Simulation summary

- bare amorphous InGaZnO4 substrate, surface In atom (bonded to 3 O, and to N of the adsorbate; 0.7 Å below the adsorbate-free surface's top heavy atom) beside intact adsorbed SiH3(NiPr2), coverage 0.86 per nm²: r²SCAN ΔSCF on r²SCAN+rVV10 geometries (remark: its lab check passed, but had no case like this; one small patch, and a learned potential made the glass; partly dissociated, with a bond stretched by over 18%; at best metastable, as a reacted form is lower; a bond of the surface opens) In 3d5/2 core-level shift with respect to the substrate line 0.62 eV, initial-state In 3d5/2 chemical shift referenced to the substrate signal 0.61 eV, final-state contribution to the In 3d5/2 core-level shift relative to the substrate peak 0.01 eV
- amorphous In-Zn-O with In:Zn = 1:3, O atom (bonded to 1 In and 3 Zn; 3.02 Å from the defect) at an O vacancy holding one H (charge +1; as H on metal; the missing O was bonded to 2 In and 2 Zn; nearest metals In at 2.1 Å, Zn at 2.2 Å, In at 2.5 Å, Zn at 2.7 Å and Zn at 2.7 Å): DFT-r2SCAN (remark: not checked against measurements; a learned potential made the glass; without the cell's charged background, about 0.2 eV higher per unit of positive charge; with the core hole its sign may differ) initial-state oxygen 1s core-electron binding energy minus its mean value in the film without defects 0.19 eV, change in the atom's initial-state O 1s binding energy on introducing the defect 0.04 eV
- clean α-Al2O3(0001) surface, ligand transfer O* + NbCl5 → O-NbCl4* + Cl*, which hands Cl to a top Al atom (originally bonded to 3 O), 1.37 nm² cell: HSE06-D3(BJ)//r²SCAN+rVV10 (remark: not checked against measurements) adsorption energy before reaction (negative if bound) -3.29 eV, reaction energy referenced to the separated reactants -3.80 eV, ΔE_rxn (separated reactants → product, most favourable site found) -4.33 eV
- clean TiN(100) surface, reaction [C4H7O]* + Ru(PhEt)(Et-chd) → [C4H7O]Ru(PhEt)* + Et-chd (Ru(PhEt)(Et-chd) = (1-ethyl-1,4-cyclohexadiene)(ethylbenzene)ruthenium) at a full inhibitor layer of butanal (bound by butanal → C4H7O* + ½ H2; 5.6 per nm²), less one molecule per cell,, 1.78 nm² cell: r²SCAN+rVV10 (remark: not checked against measurements; the separated products may be too high) energy of the separated products relative to the separated reactants 1.91 eV